Computed values

In-Ga-Zn oxide (amorphous, 3:2:1 metal atomic ratio), O atom (bonded to 2 In, 1 Ga and 1 Zn; 3.68 Å from the defect) at an O vacancy holding two H (charge +2; as one H on metal and a hydroxyl; the missing O was bonded to 2 In and 2 Ga; nearest metals Ga at 1.7 Å, In at 2.3 Å, In at 2.4 Å, Ga at 2.6 Å and In at 3.5 Å) | HSE06 on r2SCAN geometries (remark: such values missed their lab check; a learned potential made the glass) | C_Q (e²qQ/h) of ¹⁷O: -2.26 MHz
In-Ga-O in the amorphous phase (In:Ga at. ratio 1:2), O atom (bonded to 1 In and 2 Ga; 3.31 Å from the defect) at an O vacancy holding two H (charge +2; as one H on metal and a hydroxyl; the missing O was bonded to 3 Ga; nearest metals Ga at 1.8 Å, Ga at 2.3 Å, Ga at 2.7 Å, Ga at 3.0 Å and Ga at 3.0 Å) | HSE06 on r2SCAN geometries (remark: such values missed their lab check; a learned potential made the glass) | C_Q (e²qQ/h) of ¹⁷O: 4.83 MHz
amorphous In-Ga-Zn oxide (In:Ga:Zn = 1:4:1), O atom (bonded to 3 Ga; 2.70 Å from the defect) at interstitial H (charge -1; as a hydroxyl; nearest metals Ga at 2.5 Å, Ga at 2.5 Å, Ga at 2.7 Å, Ga at 2.9 Å and Zn at 2.9 Å) | HSE06 on r2SCAN geometries (remark: such values missed their lab check; a learned potential made the glass; metals trap two of the electrons, and in HSE06 such forms are almost never as stable as charge +1; includes a lasting rearrangement of the glass) | C_Q (e²qQ/h) of ¹⁷O: 4.28 MHz
Ga-Zn-O in the amorphous phase (Ga:Zn at. ratio 5:1), O atom (bonded to 3 Ga at 1.81 to 2.04 Å), non-defective cell, melt-quench realization 8 | r2SCAN (remark: such values missed their lab check; a learned potential made the glass) | C_Q (e²qQ/h) of ¹⁷O: 5.48 MHz | EFG asymmetry parameter η: 0.42